First-principles data

r2SCAN-D4//ωB97X-D3(BJ) predicts that the Ta(CH3)3Cl2···OH pre-reaction complex for gas-phase abstraction leading to Ta(CH2)(CH3)2Cl2 + H2O (calculated as a doublet) (remark: not checked against measurements) has an enthalpy at 298 K relative to the separated reactants of -208.9 kJ/mol.
PW6B95-D3(BJ)//ωB97X-D3(BJ) gives the reactant complex of the gas-phase ligand exchange Co(tmeda)Cl2 + AlH(CH3)2 → CoH(tmeda)Cl + Al(CH3)2Cl (quartet; tmeda: tetramethylethylenediamine) (remark: not checked against measurements) an enthalpy at 298 K relative to the separated reactants of -91.9 kJ/mol.
PBE0-D3(BJ)//ωB97X-D3(BJ) predicts that the product complex of the gas-phase protolysis RuHCl3 + H2 → RuH2Cl2 + HCl (singlet) (remark: not checked against measurements; a ground state's spin is unsure) has an enthalpy at 298 K relative to the separated reactants of 14.8 kJ/mol.
PW6B95-D3(BJ)//ωB97X-D3(BJ) predicts that the product-side complex on the gas-phase ligand-exchange pathway from ZrH2F2 + SiH4 to ZrH3F + SiH3F (spin singlet) (remark: not checked against measurements) has an enthalpy at 298 K relative to the separated reactants of 72.7 kJ/mol.
ωB97M-V//ωB97X-D3(BJ) predicts that the product-side complex on the gas-phase ligand-exchange pathway from VCl4 + AlH(CH3)2 to VHCl3 + Al(CH3)2Cl (calculated as a doublet) (remark: not checked against measurements) has an enthalpy at 298 K relative to the separated reactants of -136.6 kJ/mol.
PW6B95-D3(BJ)//ωB97X-D3(BJ) gives the product-side complex on the gas-phase ligand-exchange pathway from CoCl2 + Zn(C2H5)2 to Co(C2H5)Cl + Zn(C2H5)Cl (quartet state) (remark: not checked against measurements) an enthalpy at 298 K relative to the separated reactants of -120.8 kJ/mol.
PW6B95-D3(BJ)//ωB97X-D3(BJ) predicts that the pre-reactive complex in the gas-phase reaction of TaBr5 with (CH3)3CNH2 forming Ta((CH3)3CNH)Br4 and HBr (spin singlet) (remark: not checked against measurements) has an enthalpy at 298 K relative to the separated reactants of -120.8 kJ/mol.
r2SCAN-D4//ωB97X-D3(BJ) predicts that the product complex in the Hf(CH3O)3(HCHO) + NH3 abstraction channel of the gas-phase Hf(CH3O)4 + NH2 reaction (calculated as a doublet) (remark: not checked against measurements) has an enthalpy at 298 K relative to the separated reactants of -126.3 kJ/mol.